Calculated properties

At the DFT (r2SCAN) level, triclinic KHg2InO4 (P-1, No. 2) shows a V/N of 17 Å³/atom.
According to DFT (r2SCAN), Sr2CrNbO6 (I4/m) has a net spin moment of 0.0 μB/atom.
At the r2SCAN+U level, cubic KTl2CrF6 (Fm-3m, No. 225) shows a theoretical Eg^dir of 3.32 eV.
According to PBEsol+DMFT at 600 K, paramagnetic, cubic Li4CrF7 (F-43m, No. 216) has a largest unscreened (instantaneous) local moment along one axis within DMFT of 3.02 Bohr magnetons, a maximum persistent local moment μ_loc (one Cartesian component, paramagnetic DMFT) of 2.9 Bohr magnetons and a theoretical energy gap of the paramagnetic state from dynamical mean-field theory of 4.7 eV.
At the GW (G₀W₀@HSE06) level, tetragonal NaLiS (P4/nmm, No. 129) shows a theoretical energy gap of 5.5 eV.
At the DFT (r2SCAN) level, monoclinic Cs4PtCN2 (C2/m, No. 12) shows a formation energy from the elements of -0.4 eV per atom.
At the DFT (r2SCAN) level, orthorhombic In2GeP2 (Imm2, No. 44) shows a formation energy from the elements of -0.3 eV per atom.
At the hybrid DFT (HSE06) level, cubic Cs2GeF6 (Fm-3m, No. 225) shows a theoretical Eg^dir of 8.75 eV.
According to HSE06 under pressure (with r2SCAN's cells and pressures), tetragonal Cs2Na4Te3 (I4/mmm, No. 139) has a HSE06 bandgap deformation potential dE_g/dlnV of -3.03 eV and a HSE06 volume deformation potential of the minimum direct band gap of -3.36 eV.
At the r2SCAN+rVV10 level, monoclinic Tl2SeO3 (C2/m, No. 12) shows a theoretical energy gap of 2.6 eV.
At the hybrid DFT (HSE06) level, orthorhombic TlCdBr3 (Pnma, No. 62) shows a theoretical energy gap of 3.6 eV.
At the DFT (PBE) level, Sc2NiB6 (P2/m) shows a formation energy from the elements of -0.6 eV per atom.
According to DFT (r2SCAN), orthorhombic Li2B2S5 (Cmcm, No. 63) has a rigidity modulus of 9.4 GPa and a Young's modulus of 25 GPa.
At the DFT (r2SCAN) level, MgTiNb2S6 (Cm) shows a mass per unit volume of 3.95 g cm⁻³, an energy above the convex hull of competing phases of 62 meV per atom, a cohesive energy (E_coh) of 5.12 eV per atom and a density of states at the Fermi energy of 0.45 per eV per atom.
According to DFT (r2SCAN), rhombohedral Gd2Co3Ga (R-3m, No. 166) has a V/N of 16 Å³/atom.
At the r2SCAN+rVV10 level, monoclinic BiCdO2I (C2/m, No. 12) shows a V/N of 21 Å³/atom.